DFT results

1. ZnHgTi2O4Cl4, sheet: GGA-PBE (remark: doubtful: the cell and its end members may not have kept one structure) ΔE_mix vs. isostructural 2D ZnTiO₂Cl₂ and 2D HgTiO₂Cl₂ 4.992 meV/atom